First-principles data

r2SCAN meta-GGA predicts that a Ga atom (bonded to 5 O; to 4 O without the defect; 3.44 Å from the defect) at interstitial H (charge -1; as H on metal; nearest metals Ga at 1.5 Å, Ga at 2.5 Å, Ga at 2.8 Å, Ga at 3.0 Å and Ga at 3.2 Å) in Ga2O3 with an amorphous structure (remark: not checked against measurements; a learned potential made the glass; usually not the lowest form at this charge; includes a lasting rearrangement of the glass; without the cell's charged background, about 0.2 eV higher per unit of positive charge; with the core hole its sign may differ) has an initial-state Ga 1s binding-energy shift (relative to its element's mean in the defect-free film) of -0.42 eV and an initial-state Ga 1s binding-energy shift (relative to the same atom without the defect) of -0.64 eV.
GGA-PBEsol gives the band of the bend of NH bonded to two Si (the 2nd highest in wavenumber of 3 such; 2 modes per cell) at the reacting site after the step N-H* + Si(nPr)Cl3 → N-Si(nPr)Cl2* + HCl on β-Si3N4(0001) with 6.0 NH2 and 6.0 NH per nm² (1.5 nm² cell) (remark: not checked against measurements; the product may have lower forms) an infrared intensity (per cell, field normal to the surface) of 8.1 km/mol.
optB88-vdW on rev-vdW-DF2 geometries gives an ordered monolayer of the alcohol C12H26O (R-OH → RO* + H*, R = dodecyl, H* on a surface anion) on bare rutile TiO2(110) (5.23 molecules per nm², 2 per cell) (remark: not checked against measurements; sensitive to the slab's thickness; not every molecule is bonded to the surface; protons moved, so the layer isn't quite the equation's product) a reaction energy per molecule (from the uncoated surface and the gas, negative if favourable) of -2.34 eV.
HSE06 hybrid DFT gives a complex of nitrogen incorporated on the oxygen sublattice and nitrogen incorporated on the oxygen sublattice in tetragonal hafnium silicate [I41/amd] (charge +1, spin 1/2, about C1 symmetry, nucleus: Si with 3 O at 1.60 to 1.61 Å and 1 N at 1.78 Å, 1.78 Å from the atom with the most spin) (remark: a lower, rearranged state exists; the isotropic part lacks core polarization) an isotropic ²⁹Si hyperfine coupling a of 22.0 MHz and an axial ²⁹Si hyperfine coupling b (A∥ = a + 2b) of -0.69 MHz.